gas-phase dissociative ionization e⁻ + ZnMeF → ZnF⁺ + CH3 + 2 e⁻ / r2SCAN-D4//ωB97X-D3(BJ) (remark: not checked against measurements) / thermochemical threshold at 0 K 12.73 eV